Calculated properties

With HSE06 on r²SCAN geometries, we obtain for a Ga atom (neighbours O at 1.83, 1.85 and 1.94 Å; H at 1.59 Å; nearest metal Ga at 3.02 Å; 1.59 Å from the defect) at an O vacancy holding one H (charge +1; as H on metal; the missing O was bonded to 2 Ga and 1 Zn; nearest metals Ga at 1.8 Å, Zn at 2.0 Å, Ga at 2.7 Å, Zn at 3.1 Å and Zn at 3.6 Å) in low-density amorphous InGaZnO₄ (5.24 g/cm³) (remark: such values missed their lab check; a learned potential made the glass) a ⁷¹Ga quadrupolar coupling constant C_Q of 17.2 MHz and an electric field gradient asymmetry parameter of 0.82.